Calculated properties

YGa2AlN4 in No. 111 | PET-MAD-S 1.6 (machine-learned potential) | formation energy per atom -1.0 eV/atom